Simulation summary

* gas-phase reaction Ru(CH2CHCH2)2(cod) → Ru(CH2CHCH2)(cod) + CH2CHCH2, cod: 1,5-cyclooctadiene: a collision-limit estimate on ωB97M-V//PBE0-D3(BJ) with Lindemann falloff (remark: not checked against measurements; unsure, as CCSD(T) disagrees) upper-limit log10 k (k in s⁻¹) at 300 °C with 100 Pa of N2 as bath gas -0.7
* gas-phase reaction HF → F + H: a collision-limit estimate on ωB97M(2)//PBE0-D3(BJ) with Lindemann falloff (remark: not checked against measurements) upper-limit log10 k (k in s⁻¹) at 300 °C with 100 Pa of N2 as bath gas -43.7
* gas-phase reaction Ir(acac)(cod) → Ir(acac) + cod, acac: acetylacetonate, cod: 1,5-cyclooctadiene: a collision-limit estimate on PBE0-D3(BJ) with Lindemann falloff (remark: not checked against measurements) upper-limit log10 k (k in s⁻¹) at 300 °C with 100 Pa of N2 as bath gas -23.9
* the gas-phase reaction CH2ICHO → CH2CHO + I: a collision-limit estimate on ωB97M-V//PBE0-D3(BJ) with Lindemann falloff (remark: not checked against measurements) upper-limit log10 k (k in s⁻¹) at 300 °C with 100 Pa of N2 as bath gas -2.9
* gas-phase reaction NiCl2 → NiCl + Cl: a collision-limit estimate on ωB97M-V//PBE0-D3(BJ) with Lindemann falloff (remark: not checked against measurements) upper-limit log10 k (k in s⁻¹) at 300 °C with 100 Pa of N2 as bath gas -21.5
* gas-phase reaction CF4 → CF3 + F: a collision-limit estimate on ωB97M-V//PBE0-D3(BJ) with Lindemann falloff (remark: not checked against measurements) upper-limit log10 k (k in s⁻¹) at 300 °C with 100 Pa of N2 as bath gas -33.5
* gas-phase reaction Ni(acac)2 → Ni(acac)(CH3) + CH3C(O)CHCO, acac: acetylacetonate: transition-state theory on r2SCAN-D4//PBE0-D3(BJ) with Lindemann falloff (remark: the same calculation in ωB97M-V missed its lab check on main-group rates; the saddle lies below the separated products; the program warned about an electronic state; a ground state's spin is unsure; a bond opens before this saddle, over an unknown barrier; the products need a change of spin) upper-limit log10 k (k in s⁻¹) at 300 °C with 100 Pa of N2 as bath gas -4.4
* gas-phase reaction CH3CHNC(CH3)NC(CH2)CH3 → CH3C(CH2)NCCH3 + CH3CHN: a collision-limit estimate on CCSD(T)//PBE0-D3(BJ) with Lindemann falloff (remark: not checked against measurements) upper-limit log10 k (k in s⁻¹) at 300 °C with 100 Pa of N2 as bath gas -9.4
* gas-phase reaction Al(iPr-amd)I2 → Al(CH3CH(CH3)NC(CH3)NCHCH3)I2 + CH3, iPr-amd: N,N'-diisopropylacetamidinate: a collision-limit estimate on CCSD(T)//PBE0-D3(BJ) with Lindemann falloff (remark: not checked against measurements) upper-limit log10 k (k in s⁻¹) at 300 °C with 100 Pa of N2 as bath gas -10.2
* the gas-phase reaction CH2CHCHO → CH2CH + HCO: a collision-limit estimate on PBE0-D3(BJ) with Lindemann falloff (remark: not checked against measurements) upper-limit log10 k (k in s⁻¹) at 300 °C with 100 Pa of N2 as bath gas -18.2
* gas-phase reaction Zr(N(CH3)2)3Cp → Zr(N(CH3)2)2(CH3N)Cp + CH3: a collision-limit estimate on ωB97M(2)//PBE0-D3(BJ) with Lindemann falloff (remark: not checked against measurements) upper-limit log10 k (k in s⁻¹) at 300 °C with 100 Pa of N2 as bath gas -11.8
* gas-phase reaction CHCCHCHCCH → CHCCHCCCH + H: a collision-limit estimate on CCSD(T)//PBE0-D3(BJ) with Lindemann falloff (remark: not checked against measurements) upper-limit log10 k (k in s⁻¹) at 300 °C with 100 Pa of N2 as bath gas -21.7
* gas-phase reaction CH2NCCH → CHCNCH + H: a collision-limit estimate on r2SCAN-D4//PBE0-D3(BJ) with Lindemann falloff (remark: not checked against measurements) upper-limit log10 k (k in s⁻¹) at 300 °C with 100 Pa of N2 as bath gas -19.3
* gas-phase reaction Al(acac)I2 → Al(CH3)I2 + CH3C(O)CHCO, acac: acetylacetonate: transition-state theory on ωB97M-V//PBE0-D3(BJ) with Lindemann falloff (remark: this method missed its lab check on main-group rates; the saddle lies below the separated products; a bond opens before this saddle, over an unknown barrier) upper-limit log10 k (k in s⁻¹) at 300 °C with 100 Pa of N2 as bath gas -12.4
* gas-phase reaction WOF4 → WF4 + O: a collision-limit estimate on ωB97M-V//PBE0-D3(BJ) with Lindemann falloff (remark: not checked against measurements; the products need a change of spin) upper-limit log10 k (k in s⁻¹) at 300 °C with 100 Pa of N2 as bath gas -42.8
* gas-phase reaction NiCp2 → NiCp + Cp: a collision-limit estimate on ωB97M-V//PBE0-D3(BJ) with Lindemann falloff (remark: not checked against measurements; unsure, as CCSD(T) disagrees) upper-limit log10 k (k in s⁻¹) at 300 °C with 100 Pa of N2 as bath gas -10.0
* gas-phase reaction IrF4 → IrF3 + F: a collision-limit estimate on ωB97M-V//PBE0-D3(BJ) with Lindemann falloff (remark: not checked against measurements) upper-limit log10 k (k in s⁻¹) at 300 °C with 100 Pa of N2 as bath gas -17.9
* gas-phase reaction Al(N(CH3)2)2(dmap) → Al(N(CH3)2)(dmap) + N(CH3)2, dmap: 1-dimethylamino-2-propoxide: a collision-limit estimate on PBE0-D3(BJ) with Lindemann falloff (remark: not checked against measurements) upper-limit log10 k (k in s⁻¹) at 300 °C with 100 Pa of N2 as bath gas -13.8
* gas-phase reaction Al(CH3CH(CH2)CH3)2(hfac) → Al(CH3CH(CH2)CH3)(hfac) + CH3CH(CH2)CH3, hfac: hexafluoroacetylacetonate: a collision-limit estimate on PBE0-D3(BJ) with Lindemann falloff (remark: not checked against measurements) upper-limit log10 k (k in s⁻¹) at 300 °C with 100 Pa of N2 as bath gas 0.7
* gas-phase reaction Ir(EtCp)(chd) → Ir(EtCp) + chd, chd: 1,3-cyclohexadiene: a collision-limit estimate on CCSD(T)//PBE0-D3(BJ) with Lindemann falloff (remark: not checked against measurements; the products need a change of spin) upper-limit log10 k (k in s⁻¹) at 300 °C with 100 Pa of N2 as bath gas -21.1
* gas-phase reaction Zn(C2H5)(hfac) → Zn(C2H5) + hfac, hfac: hexafluoroacetylacetonate: a collision-limit estimate on r2SCAN-D4//PBE0-D3(BJ) with Lindemann falloff (remark: not checked against measurements) upper-limit log10 k (k in s⁻¹) at 300 °C with 100 Pa of N2 as bath gas -18.0
* gas-phase reaction Sc(acac)3 → Sc(CH3C(O)CHCO)(acac)2 + CH3, acac: acetylacetonate: a collision-limit estimate on ωB97M(2)//PBE0-D3(BJ) with Lindemann falloff (remark: not checked against measurements) upper-limit log10 k (k in s⁻¹) at 300 °C with 100 Pa of N2 as bath gas -15.9
* the gas-phase reaction Ir(MeCp)(chd) → Ir(MeCp) + chd, chd: 1,3-cyclohexadiene: a collision-limit estimate on CCSD(T)//PBE0-D3(BJ) with Lindemann falloff (remark: not checked against measurements; the products need a change of spin) upper-limit log10 k (k in s⁻¹) at 300 °C with 100 Pa of N2 as bath gas -21.8
* gas-phase reaction CoI2 → CoI + I: a collision-limit estimate on PBE0-D3(BJ) with Lindemann falloff (remark: not checked against measurements; spin-orbit coupling is treated only roughly) upper-limit log10 k (k in s⁻¹) at 300 °C with 100 Pa of N2 as bath gas -14.9